First-principles data

| Crystal | Space group | System | Functional | Remark | Result |
|---|---|---|---|---|---|
| (0001) surface of AlN with three fluorine atoms for every four outermost aluminum atoms | - | Zn atom (in C2H5Zn; bonded to C, and to 3 F of the surface) of reacted ZnEt2 (split into C2H5Zn (on F) and C2H5 (on Al)), surface concentration Γ = 1.00 nm⁻² | r2SCAN ΔSCF on r2SCAN+rVV10 geometries | its lab check passed, but had no case like this; the slab has an unscreened polarization field; the slab's own field lowers the top's lines by roughly 0.55 eV against the substrate's; its calibration, in a metal, may not carry over; other products may be lower | binding energy Eb of the zinc 2p3/2 level with respect to the vacuum level of the surface without adsorbates (calibrated to one measured line) 1027.88 eV |
| reaction Al(N(CH3)2)2* → Al(N(CH3)2)* + N(CH3)2* on Al-terminated D023-ZrAl3(110) | - | - | rev-vdW-DF2 | this method puts whole depositions too far uphill | reaction energy with each species adsorbed separately 0.03 eV |
| rutile GeO2 | - | nitrogen-on-oxygen substitution next to an oxygen vacancy, charge +1, nearly C2v symmetry, atom: the defect's N, with 3 Ge as neighbours | r2SCAN meta-GGA | - | highest local vibrational mode (LVM) frequency with only this atom allowed to move 891 cm^-1; ν̃_E (intermediate-stiffness axis, all other atoms fixed) 694 cm^-1; lowest principal Einstein frequency of the atom with the rest of the lattice held fixed 367 cm^-1 |
| HfF4(100) surface | - | reaction Hf(acnac)3* + F* → Hf vacancy + HfF(acnac)3(g) (acnac = 4-iminopent-2-en-2-olate) at a top Hf atom (originally bonded to 6 F), surface unit cell of 1.52 nm² | HSE06-D3(BJ)//r2SCAN+rVV10 | not checked against measurements; a state may be metastable | etch product desorption energy 3.01 eV |
| amorphous TiSi2O6 network | - | one HCl molecule, at one cell's bottleneck, in a ring of 3 Ti, 3 Si and 6 O atoms, centred 2.05 Å from the nearest atom of the undisturbed glass, closest contact H to O 2.16 Å | PBE0-D3(BJ) on r2SCAN+rVV10 geometries | not checked against measurements; a learned potential made the glass; for the intact gas, which may also react with the glass | overall permeation barrier along the optimal minimum-energy path (MEP) through the glass, referenced to the isolated gas species 1.59 eV; ETS − E_min for diffusion (TS: highest point of the easiest path through the glass, min: lowest-energy site) 2.06 eV |
| the aqueous cleavage of the Si-N bond of Si(NHSiH3)2(NH2)-NHSiH3 (a cluster model of silicon nitride) by F⁻ with NH4⁺ | - | 3 further explicit waters, etchant at 1 mol/L, its parts already together, associative path | PBE0-D3(BJ)/SMD//B3LYP-D4 | this method missed its lab check | ΔG_TS4 relative to the sum of the isolated reactants (Si-N scission, T = 25 °C) 33.1 kJ/mol; Gibbs free energy of the product complex relative to the separated reactants at 25 °C -29.7 kJ/mol |
| an O vacancy in amorphous InGaZnO4 of low density (5.24 g/cm³) | - | Fermi level at the conduction band minimum, against ½O2 | HSE06 (relaxed in HSE06) | a learned potential made the glass; not checked against measurements | σ of the defect formation energy E^f over all sampled sites for q = +2 0.72 eV |
| tetragonal SrTiO3 | I4/mcm | Os on Ti's site, charge +1, spin 3/2, about C1 symmetry, nucleus: O with 1 Os at 1.95 Å, 1 Ti at 2.00 Å and 2 Sr at 2.69 to 2.78 Å, 1.95 Å from the atom with the most spin | HSE06 hybrid DFT | some of the distortion may be the host's own | principal component of A(¹⁷O) with the smallest absolute value 5.32 MHz; ¹⁷O HFC principal value Aii (second largest in magnitude) -5.50 MHz; ¹⁷O principal hyperfine coupling constant (largest in magnitude) -5.77 MHz; core contribution to the ¹⁷O Fermi contact term 5.14 MHz |
| 4H-SiC | P63mc | silicon vacancy next to hydrogen in an interstitial position, most favourable atomic arrangement for each defect charge | HSE06 hybrid DFT | the spin is unsure; not checked against measurements | minimum principal component of the elastic dipole tensor, charge state -1, Fermi level at the valence band maximum (positive for expansion) 1.6 eV; elastic dipole tensor, middle principal component, q = -1, EF at VBM, positive if the defect expands the lattice 1.6 eV; P_max(q = -1, EF = E_VBM), largest eigenvalue of the elastic dipole tensor (positive = expansion) 9.7 eV |
| gas-phase oxidative addition of CH3CH2I to NiCl2 to form Ni(C2H5)Cl2I | - | - | PBE0-D3(BJ)//ωB97X-D3(BJ) | the same calculation in ωB97M-V missed its lab check on transition metals' reaction enthalpies; spin-contaminated; a ground state's spin is unsure; a species has a lower, rearranged form | ΔrH(298 K) 74.1 kJ/mol |
| β-phase Ga2O3 (C2/m) at a doping level of 3.2×10²¹ cm⁻³ (Ta substituting for 8.33% of the Ga atoms) | - | ordered array of neutral impurities, 6 nearest-neighbor O, pure host's r2SCAN lattice, local symmetry Cs, spin-orbit coupling neglected | HSE06 on r2SCAN geometries | not checked against measurements; one dopant per cell can't show mixed charge states; dopant states pin the Fermi level, so the carrier count is an estimate | number of delocalised electrons contributed per dopant 0.64 |
| α-cristobalite SiO2(101) with 4.9 single silanols per nm² | - | reaction O-Si(SiCl3)Cl2* + H2 → O-SiH(SiCl3)Cl* + HCl (co-reactant's ligand exchange; following O-H* + Si2Cl6 → O-Si(SiCl3)Cl2* + HCl; the grafted Si is bonded to one O of the surface; SiCl3 = trichlorosilyl), 1.63 nm² cell | HSE06-D3(BJ)//r2SCAN+rVV10 with a ωB97M-V cluster correction | not checked against measurements | energy change on reactant adsorption (adsorbed minus separated) -0.08 eV; ΔE_rxn (separated reactants → separated products) 0.94 eV; ΔE_rxn from separated reactants to products still adsorbed on the surface 0.70 eV; desorption energy of the gaseous byproduct 0.24 eV |
| clean Ge(001)-2×1, with its top layer of Si | - | reaction BH3(g) → BH2* + H* (dissociative adsorption) at the two atoms of one dimer (bare Si and bare Si), 2.56 nm² cell | HSE06-D3(BJ)//r2SCAN+rVV10 | r2SCAN+rVV10 missed its lab check on barriers; a higher saddle may lie on the way; the saddle covers only a later part of the step; the saddle covers only part of the step | backward reaction barrier 0.01 eV |
| Ni adatom on Ta(100) | - | - | transition-state theory on r2SCAN+rVV10 | this method missed its lab check on barriers; the prefactor is assumed, and may be tenfold off | adatom-surface atom exchange rate per path at 25 °C 2.4e-19 s⁻¹; adatom-surface atom exchange rate per path at 100 °C 4.4e-13 s⁻¹; adatom-surface atom exchange rate per path at 250 °C 6e-06 s⁻¹; adatom-surface atom exchange rate per path at 400 °C 0.054 s⁻¹ |
| slab model of the antipolar orthorhombic Pbca ZrO2 (001) surface (free-standing, 6 cation layers) | - | hkl with respect to a = 10.1 Å, b = 5.3 Å, c = 5.1 Å, bare surfaces, 1 Ti on Zr sites per 53 Å² supercell, dopants at the film centre | r2SCAN+rVV10 | not checked against measurements; the k-mesh can miss a band edge | IP (surface with the higher vacuum level) 6.98 eV; ionization energy of the surface with the lower vacuum level 6.95 eV; electron affinity (EA) at the higher-vacuum-level face 3.83 eV; electron affinity (EA) on the lower-vacuum-level side 3.80 eV; theoretical E_gap (counting any surface states) 3.1 eV |
| oxygen-deficient m-HfO2, S.G. P21/c, 3.12% of the oxygen sublattice vacant without charge compensation | - | in-plane lattice fixed to that of the (001)-oriented polar phase under +2% biaxial strain, own lowest-energy orientation, Hf32O62 supercell | DFT (PBEsol) | not checked against measurements | total energy difference with respect to the Pca2_1 ferroelectric film -81.6 meV per formula unit |